At the ωB97X-D3(BJ) level, the transition state of the gas-phase ligand exchange Ir(hfac)(CO)2 + Zn(C2H5)2 → Ir(C2H5)(CO)2 + Zn(C2H5)(hfac) (singlet path; hfac: hexafluoroacetylacetonate) shows a Ir-O distance (breaking bond) of 2.07 Å, a Ir-O Mayer bond order (breaking bond) of 0.67, a Zn-C distance (breaking bond) of 2.04 Å, a Zn-C Mayer bond order (breaking bond) of 0.81, a Ir-C distance (forming bond) of 2.69 Å and a Ir-C Mayer bond order (forming bond) of 0.15.